Computed values

## HfCuPO (P4/nmm)
HSE06 results
magnetic moment: 0.00 μB per atom

## Na$_7$Li (Fm$\bar{3}$m)
r2SCAN results
magnetic moment: 0.00 μB per atom

## OsAsTe (F$\bar{4}$3m)
r2SCAN results
magnetic moment: 0.00 μB per atom

## MnOs (Pnma)
PBE results
magnetic moment: 0.00 μB per atom

## hexagonal Laves phase zirconium dialuminide
PBE results
magnetic moment: 0.00 μB per atom

## LiMnSbO4 (Imma)
r²SCAN+U results
magnetic moment: 0.00 μB per atom

## CsAlGeSi4 (Ama2)
r2SCAN results
magnetic moment: 0.00 μB per atom

## Ba$_5$Te$_3$F$_4$ (P4/mmm)
r2SCAN results
magnetic moment: 0.00 μB per atom

## Hf$_4$Zr$_2$N (C2/m)
r2SCAN results
magnetic moment: 0.00 μB per atom

## Ca$_4$Ag$_4$Cd (I4/mmm)
r2SCAN results
magnetic moment: 0.00 μB per atom

## Mn$_2$MoN$_3$ (Cmcm)
PBE results
magnetic moment: 0.00 μB per atom

## Ca3La2W2O12 (R-3)
PBE results
magnetic moment: 0.00 μB per atom

## KW(PO$_4$)$_2$ (C2/m)
r2SCAN results
magnetic moment: 0.08 μB per atom

## KCrP$_2$S$_7$ (C2)
r2SCAN results
magnetic moment: 0.00 μB per atom

## Ti3P (Pnma)
r2SCAN results
magnetic moment: 0.00 μB per atom

## U$_2$CS (C2/m)
r2SCAN results
magnetic moment: 0.00 μB per atom

## La3Yb2Sb3As (P63/mcm)
r2SCAN results
magnetic moment: 0.05 μB per atom

## CuFeBr$_4$ (P$\bar{4}$2c)
r²SCAN+U results
magnetic moment: 0.00 μB per atom

## UNi$_4$Al (Cmmm)
r2SCAN results
magnetic moment: 0.00 μB per atom

## BeV$_2$SiO$_8$ (P$\bar{4}$)
r2SCAN results
magnetic moment: 0.00 μB per atom

## RaSr$_2$I$_2$Br$_4$ (P$\bar{3}$m1)
vdW-DF3-opt2 results
magnetic moment: 0.00 μB per atom

## double perovskite NaLa$_2$RuO$_6$
PBE results
magnetic moment: 0.00 μB per atom

## Ti$_3$Fe$_4$P$_8$ (P$\bar{3}$m1)
r²SCAN+rVV10 results
magnetic moment: 0.40 μB per atom

## Ca$_2$MnNbO$_6$ (P2$_1$/c)
PBE results
magnetic moment: 0.00 μB per atom

## AgFeCl$_6$ (P$\bar{1}$)
r²SCAN+rVV10 results
magnetic moment: 0.00 μB per atom

## Sc$_3$Zr$_2$Sn$_3$ (P6$_3$/mcm)
r2SCAN results
magnetic moment: 0.00 μB per atom

## Ba$_3$CoO$_5$ (I4/mcm)
r²SCAN+rVV10 results
magnetic moment: 0.00 μB per atom

## Fe$_5$Ti$_3$O$_{12}$ (P1)
r²SCAN+U results
magnetic moment: 0.60 μB per atom

## K2CuFeO4 (R-3m)
r²SCAN+U results
remark: the magnetic order is undecided
magnetic moment: 0.38 μB per atom

## CsUS$_3$ (P6$_3$/mmc)
r²SCAN+rVV10 results
magnetic moment: 0.00 μB per atom

## Ca3Co2O5Br2 (I4/mmm)
r²SCAN+rVV10 results
magnetic moment: 0.00 μB per atom

## cesium trichlorochromate(II) (CsCrCl$_3$) (I4/mcm)
r2SCAN results
magnetic moment: 0.80 μB per atom